First-principles data

compound	space group	system	method	result
wurtzite GaN	-	nitrogen self-interstitial adjacent to aluminum at the gallium position (N_i–Al_Ga), charge 0, spin 1/2, about C1 symmetry, nucleus: Ga with 4 N at 1.91 to 1.96 Å, 4.42 Å from the atom with the most spin	HSE06	quadrupole coupling eQVzz/h of ⁶⁹Ga 6.77 MHz; field-gradient asymmetry η 0.35; net spin on the atom (in its Voronoi cell) 0.002 electrons; net s spin on the atom (in its PAW sphere) 0.001 electrons; net p spin on the atom (in its PAW sphere) 0.002 electrons
monoclinic InGaZnO4	P2/m, No. 10	iron at the gallium position (Fe_Ga), Ga and Zn ordered in rows, charge +1, spin 2, about Cs symmetry, nucleus: Ga with 4 O at 1.87 to 1.91 Å, 3.1 Å from the atom with the most spin	DD-PBE0 on HSE06 geometries	quadrupole coupling eQVzz/h of ⁶⁹Ga -12.7 MHz; net spin on the atom (in its Voronoi cell) 0.004 electrons
beta-Ga2O3	-	cobalt at the gallium position (Co_Ga), charge -1, spin 3/2, on the Ga site with 6 O at a mean 2.00 Å, about Cs symmetry, nucleus: Ga with 6 O at 1.89 to 2.12 Å, 3.02 Å from the atom with the most spin, mean of 2 alike	DD-PBE0 on HSE06 geometries	quadrupole coupling eQVzz/h of ⁶⁹Ga -7.77 MHz; net spin on the atom (in its Voronoi cell) 0.000 electrons